Computed values

Within GGA-PBEsol, Fe2 In1 (space group Cmmm, No. 65) (remark: not the ground state) is found to have a density of 8.939 g/cc, an average nearest-neighbor distance ⟨d_NN⟩ of 2.520 Å, a unit-cell parameter a of 4.205 Å, a b lattice parameter of 7.342 Å, a length of lattice vector c of 2.726 Å and an average In-site bond length (14 nearest neighbors) of 2.783 Å. ordered Ta₀.₅Nb₀.₅Co₃ (space group P4/mmm, No. 123) (-1% axial strain in the [100] direction) was studied in MACE-MPA-0 (machine-learned potential), where its atomic volume equals 12.1 Å³ per atom. Within r²SCAN, Ba1 F6 Li1 Ni1 (space group P3̄1c, No. 163) is found to have a highest spin moment of any atom of 1.010 μB. Sn3Ge5 (space group P-43m) was studied in GGA-PBEsol, where its density equals 5.512 g/cc, its average nearest-neighbor distance ⟨d_NN⟩ equals 2.553 Å, its unit-cell parameter a equals 6.006 Å and its average Ge-site bond length (4 nearest neighbors) equals 2.583 Å. cubic potassium metatantalate (+2% biaxial strain in (001), no Poisson relaxation) was studied in GGA-PBE, where its energy relative to the unstrained structure equals 14.33 meV/atom and its mean in-plane stress (negative in compression) equals 8.665 GPa. NaLiTaNbO6 (space group R3) (-0.75% biaxial strain in the (0001) plane) was studied in r²SCAN, where its calculated direct band gap equals 3.539 eV. CoI₂ (cobaltous iodide) (space group P3̄m1, No. 164) (at 0.5 gigapascals) was studied in rev-vdW-DF2, where its magnetization M equals 0.33 μB per atom. Ga2SeS (space group P3m1) was studied in HSE06@PBE, where its calculated direct band gap equals 1.898 eV. WC-type HfS (space group P-6m2) was studied in HSE, where its calculated band-gap energy equals 0.00 eV. half-Heusler VFeSb was studied in SevenNet-l3i5 (machine-learned potential), where its G_VRH equals 30.04 GPa, its E_Hill equals 85.98 GPa, its elastic stiffness coefficient c11 equals 308.1 GPa, its elastic stiffness coefficient c12 equals 157.2 GPa, its elastic stiffness coefficient c44 equals 14.39 GPa and its Voigt-Reuss-Hill Poisson ratio ν_VRH equals 0.431. trigonal potassium germanium fluoride (-1.5% axial strain in the [0001] direction) was studied in GGA-PBEsol, where its average transverse strain equals 0.265 %. PbSnSTe (space group Pmmn) (-1.2% uniaxial strain along [001]) was studied in B3LYP (remark: doubtful: the step to a band edge, which was taken from another method's bands, may not hold here), where its calculated band-gap energy equals 0.94 eV.